Computed values

HSE06 gives a Mn interstitial defect in zinc-blende Si0.5Ge0.5 (#216) (an ordered alloy, charge +1, spin 2, about C3v symmetry, nucleus: Mn with 4 Si at 2.40 to 2.52 Å and 6 Ge at 2.81 to 2.83 Å, part of the defect and with the most spin) (remark: transition-metal guests' couplings missed their lab check; the orbital term is left out, and may be large) a ⁵⁵Mn A-tensor principal component (smallest in magnitude) of -89.6 MHz, an intermediate-magnitude principal value of the ⁵⁵Mn hyperfine tensor of -89.6 MHz, a ⁵⁵Mn principal hyperfine coupling constant (largest in magnitude) of -140 MHz and a contact hyperfine coupling of manganese-55 arising from core spin polarization of -229 MHz.
r2SCAN predicts that heavily doped Si (Fd-3m) with N substituting for 0.463% of the host atoms (2.3×10²⁰ cm⁻³) (neutral dopants in a periodic supercell, lattice constants fixed at the undoped r2SCAN values, 3m site symmetry, without SOC) (remark: not checked against measurements; another form is close in energy, and other methods may prefer it; one dopant per cell can't show mixed charge states) has a number of free carriers each dopant contributes to the host bands of 0.00.
r²SCAN molecular dynamics gives the recoil ejection of Hf from the surface of monoclinic HfO2(-111) with a hydroxylated surface of 2.3 μ1-OH and 2.3 bridging OH per nm², in which 0.8 OH per nm² were replaced by Br (kick along the outward normal to the Hf atom, which has 6 Hf-O and 1 Hf-Br bonds to the surface and lies 2.12 Å below the highest atom, 1.31 nm² cell at 0 K, one trajectory after a recoil of 22.12 eV, the departing fragment being the kicked atoms with any ligands that hung on them, less any that have broken away) a maximum restoring force on the departing fragment of 8.27 eV/Å and a rise of the departing fragment at the greatest force of 2.21 Å.
rev-vdW-DF2//r²SCAN+rVV10 gives the reaction AlMe3 → AlMe2* + Me* (dissociative adsorption) on adsorbate-free Ti(0001) (1.19 nm² supercell) (remark: not checked against measurements; its electronic state is in doubt; r2SCAN+rVV10's magnetism here may be an artefact) an E_ads before reaction (negative = bound) of -2.54 eV and a reaction energy ΔE, separated reactants → product, at the most favorable site found of -2.80 eV.
LDA predicts that ZrO2 + 6.25 at.% Nd (cation basis), orthorhombic Pbca, antipolar, with 1.56% of O sites empty to balance the dopant charge (epitaxially strained to the (111) plane of the polar phase at -2% biaxial strain, in its own lowest-energy orientation, single Zr30Nd2O63 SQS) (remark: not checked against measurements) has a total energy relative to the ferroelectric orthorhombic (Pca2_1) film of -3.9 meV per formula unit.
r2SCAN gives C on Si's site with added H near the interface of SiO2 on Si0.75Ge0.25(001) strained to Si (within Si0.75Ge0.25, 3.5 Å from interface no. 1) (remark: one site in one model; not checked against measurements) a passivation reaction energy relative to H2 molecules, with the Fermi level at Si0.75Ge0.25 midgap (negative if exothermic) of 0.14 eV.
LAK on r²SCAN geometries predicts that Si3Ge in the P-4m2 structure with 0.521% substitution of Si by Ga (1.9×10²⁰ cm⁻³) (ordered alloy, neutral dopant supercell, mm2 site bonded to 2 Si and 2 Ge, cell not relaxed after doping (undoped r2SCAN lattice), no spin-orbit) (remark: the same calculation in HSE06 missed its lab check; another form is close in energy, and other methods may prefer it) has a calculated doping-induced band gap change between the host-like band edges of -0.039 eV.
HSE06 gives monoclinic (P21/c) HfO2 with Mg on 6.25% of the cation sites and Nb on 12.5% of the cation sites (stress-free, one quasi-random Hf26Nb4Mg2O64 cell) (remark: not checked against measurements) a shortest edge length of the pseudo-cubic unit cell of 5.097 Å, an intermediate pseudocubic lattice constant of 5.151 Å and a longest pseudocubic lattice parameter of 5.280 Å.
HSE06-D3(BJ)//r²SCAN+rVV10 predicts that the etch step F2(g) → F (on a further H) + F (on a further Si), with the surface's N-Si and Si-N and N-H and Si-N parted, which frees HF, with the surface's N-Si, N-Si and N-N formed (the first reaction of F2 near the Si-N back bond (to *NH) of (*N)2(*NH)SiF) on amorphous Si3N4 with F and NH surface densities of 4.3 and 4.3 nm⁻², respectively (at a site with one Si that starts bonded to F at 1.59, N at 1.69, N at 1.80 and N at 1.84 Å, 1.16 nm² cell) (remark: one patch of a glass that a learned potential made; one site of one small amorphous model; the surface is metastable, as it has a lower form) has a calculated band gap of the thin slab before the reaction step, including surface states of 4.97 eV, an E_HOMO − E_vac of the slab before reaction of -6.93 eV and a lowest unoccupied level of the slab relative to the vacuum level before reaction of -1.96 eV.
optB88-vdW//rev-vdW-DF2 predicts that breakdown of O2 already adsorbed on mixed hafnium/nitrogen-terminated HfN(100) into 2 adsorbed oxygen atoms (remark: not checked against measurements) has a reaction energy for separately adsorbed reactants and products of -3.21 eV.
PBEsol on r²SCAN geometries predicts that interstitial Re in WSi2 (I4/mmm) (remark: not checked against measurements; may not be converged with the cell's size) has a heat of solution of Re from bulk rhenium of 8.19 eV.
r²SCAN+rVV10 predicts that the band of the C-H stretch of CH2 bonded to C and N (the 4th highest in wavenumber of 4 such; one mode per cell) at the reacting site after the step Si-H* + Hf(NEt2)4 → Si-Hf(NEt2)3* + HNEt2 on Si(100)-(2×1), with one H on each dimer atom (1.2 nm² cell) (remark: the product may have lower forms) has an average length of the stretching bonds of 1.116 Å and a Cartesian force constant of the bonded pair projected onto the bond axis of 24.1 eV/Å².
B3LYP-D4/C-PCM with 12 explicit outer waters gives [VO(NH3)(OH)(H2O)3]+ in aqueous media (octahedral structure, 2S + 1 = 2) a mean length of the V–ammine bonds of 2.127 Å, a mean V–oxo bond distance of 1.602 Å, a mean V–O(hydroxido) bond length of 1.897 Å, an average V–OH₂ bond length of 2.180 Å, a number of hydrogen bonds donated to outer-sphere water molecules of 7 and a number of hydrogen bonds accepted from outer-sphere water molecules of 3.
r²SCAN + T-matrix and Boltzmann transport predicts that a Fe interstitial defect in B4 OZn (defect conc. 1E20/cm3, q = +2, 4 unpaired e⁻, excl. free-carrier scattering) (remark: this method missed its lab check on dopants that give free carriers; the defect's scattering is probably a little low; leaves out scattering by the defect's spin or reorientation) has a lattice thermal conductivity perpendicular to the c axis at 300 K of 26.5 W/m-K and a κ_L ∥ c at 300 K of 26.5 W/m-K.
rev-vdW-DF2 predicts that Rh(C5H7O2)(CO)2 adsorbed on Rh(111) with 15.9 preadsorbed Zn per nm² (1.57 nm² cell, acac: acetylacetonate) (remark: this method missed its lab check on clean surfaces) has an E_ads (negative if bound) of -0.86 eV.
LDA on r²SCAN+rVV10 geometries predicts that a zero-bias junction of FE Hf0.5Zr0.5O2(001) (Pca2_1) with N-terminated TiN(111) on both sides (8 cation planes thick, ordered alloy, rock-salt TiN strained to fit the film, abrupt single-domain model, polarization counted from cubic fluorite, with 1/2 H added for each outermost cation at its top interface, at the bottom electrode) (remark: the same calculation in r2SCAN+rVV10 missed its lab check; an electrode reconstructed; includes any change in the interface's bonding) has a change in the interfacial barrier E_C − E_F on ferroelectric switching (P away from minus toward the electrode) of -1.58 eV.
LAK on r²SCAN geometries predicts that an In atom (bonded to 4 O; to 5 O without the defect; 2.12 Å from the defect) at an O vacancy (charge 0; the missing O was bonded to 3 In and 1 Zn; nearest metals Zn at 1.5 Å, In at 2.1 Å, In at 2.1 Å, In at 2.6 Å and In at 3.5 Å) in a-InGaZnO (In:Ga:Zn = 2:1:1) (remark: such values missed their lab check, which had only other elements; a learned potential made the glass; it may ionize in a larger cell) has a ¹¹⁵In C_Q of 231 MHz.
r2SCAN gives a Zn-for-Y substitution in cubic O3Y2 (#206) (Y sublattice position coordinated by 6 O atoms, mean separation 2.28 Å, total spin magnetization 1 μB (charge state 0), 0 μB (charge state -1)) (remark: the same atoms are lower as another defect; from an extrapolated curve; such values missed their lab check) an E_rel (q = 0, from the q = -1 geometry) of 0.64 eV and a Huang–Rhys factor on the q = 0 potential energy surface, starting from the q = -1 structure of 16.
PBEsol predicts that the band of the Ge-O stretch of OH bonded to Ge (3 modes per cell) at the reacting site after the step O-H* + SiMe3(NMe2) → O-SiMe3* + HNMe2 on germanium (100)-(2×1) surface with one OH group and one hydrogen atom per dimer and the groups lined up on one side of the row (1.3 nm² surface cell) (remark: not checked against measurements; the product may have lower forms) has an IR intensity per cell with the field normal to the surface of 38 km/mol.
PBE0-D3(BJ)/SMD//B3LYP-D4 gives the formation of P(O)(OH)2(OGe(SiH3)3) and H2O from H3PO4 and Ge(OH)(SiH3)3 in water (pure water as a continuum only, non-dissociated solutes at 1 mol/L) (remark: checked against only a few measurements) a Gibbs free energy of reaction at 25 °C of -15.4 kJ mol⁻¹.
rev-vdW-DF2 gives the band of the C-H stretch of CH bonded to two C and Ru (4 modes per cell) at the reacting site before the step C5H5* → C5H4* + H* (earlier: Cp is adsorbed alone) on adsorbate-free Ru(0001) (1.0 nm² surface cell) (remark: not checked against measurements) an IR intensity per cell with the field normal to the surface of 0.1 km/mol.
PBEsol gives the band of the O-H stretch of OH bonded to Hf (the 3rd highest in wavenumber of 3 such; one mode per cell) at the reacting site before the step Hf-O-H* + ZnEt2 → Hf-O-ZnEt* + C2H6 (earlier: HfCl4 binds at O-H and loses Cl as HCl, then H2O replaces the grafted group's Cl with OH, releasing HCl (three times)) on (101)-oriented alpha-cristobalite SiO2 with 4.9 Q3 Si-OH surface sites per nm² (1.6 nm² surface cell) an average length of the stretching bonds of 0.973 Å.
LAK with a full core hole on r²SCAN geometries gives an O atom (of a hydroxyl; neighbours Zn at 1.97 Å (which has 4 O), Zn at 2.07 Å (4 O), In at 2.34 Å (6 O); H at 0.993 Å; 0.99 Å from the defect) at interstitial H (charge +1; as a hydroxyl; nearest metals Zn at 2.3 Å, Zn at 2.4 Å, Zn at 2.5 Å, Zn at 2.6 Å and In at 2.8 Å) in amorphous In-Ga-Zn oxide (In:Ga:Zn = 1:3:6) (1 eV broadening, energy scale calibrated to ZnO's measured peak) (remark: not checked against measurements; a learned potential made the glass; includes a lasting rearrangement of the glass) an O K-edge absorption cross section at the 1st of 3 peaks of 1.22 Mb, an oxygen K-edge photoabsorption cross section at peak 2 of 3 of 0.46 Mb and a peak absorption cross section σ_peak at the oxygen K edge (3rd peak out of 3) of 0.40 Mb.
r²SCAN+rVV10 predicts that the band of the Al-O stretch of OH bonded to two Al (mixed with the rock of CH3 bonded to Si; antisymmetric Si-C stretch of CH3 bonded to Si; one mode per cell) at the reacting site before the step O-SiMe3* + ZnEt2 → O-ZnEt* + SiMe3Et (earlier: SiMe3(NMe2) binds at O-H and loses NMe2 as HNMe2) on hydroxylated α-Al2O3(0001) surface with 15.3 bridging OH groups per nm² (1.4 nm² surface cell) has an average length of the stretching bonds of 1.813 Å, a Cartesian force constant of the bonded pair projected onto the bond axis of 11.0 eV/Å² and a relative contribution of the named vibration to the band of 28 %.